Ti3Mo4 (space group R-3m, #166) was studied in GGA-PBEsol, where its lowest optical-branch frequency at the BZ center (negative for an imaginary mode) equals 141.5 cm^-1, its phonon-limited basal-plane resistivity at room temperature equals 36.28 μΩ cm, its phonon contribution to the c-axis resistivity at room temperature equals 31.88 μΩ cm, its electron-phonon coupling parameter equals 0.868 and its electronic mean free path at room temperature equals 2.514 nm. Ti2NbCN2 (space group Imm2) was studied in r²SCAN+rVV10, where its electronic density of states near the Fermi level (within about 0.2 eV) equals 0.354 states/eV per atom, its polarization-averaged intraband plasma energy equals 6.633 eV and its product of resistivity and electron mean free path, averaged over directions equals 8.029 10⁻¹⁶ Ω m². Ti2Pt2GeSn (space group R3m) was studied in GGA-PBEsol, where its lowest optical-branch frequency at the BZ center (negative for an imaginary mode) equals 81.33 cm^-1. Bi7Sb (space group R3m, #160) was studied in LDA, where its average volume per atom equals 33.6 Å3/atom. Within r²SCAN, strontium aluminate (SrAl2O4) (space group C2, #5) (-1.5% equibiaxial strain in (010)) is found to have a lowest optical-branch frequency at the BZ center (negative for an imaginary mode) of 64.70 cm^-1, a direction-averaged optical dielectric constant of 2.766 and a static refractive index n(0) averaged over directions of 1.663. In experiments on unstrained SrAl2O4 (P21), the refractive index is 1.663 (at 589 nm, greatest principal value). Within PET-OMat-S (machine-learned potential), K2PbSnBi2 (space group P3m1, #156) is found to have an elastic tensor component C44 of 9.72 GPa, a Poisson's ratio (Voigt–Reuss–Hill average) of 0.268, a speed of sound (longitudinal, polycrystalline) of 2.373 km s⁻¹, a transverse acoustic velocity vT in polycrystalline form of 1.335 km s⁻¹ and an elastic Debye temperature θD of 128.2 K. Within HSE, LaIrGa3 (space group I4mm) (remark: without LO-TO splitting) is found to have a top zone-centre optical mode of 230 cm^-1. Fe2Pd2Al (space group R-3m) was studied in HISS, where its electronic density of states near the Fermi level (within about 0.2 eV) equals 0.380 states/eV per atom, its spin polarization around the Fermi energy equals -48.36 % and its maximum atom-resolved spin moment equals 3.288 μ_B.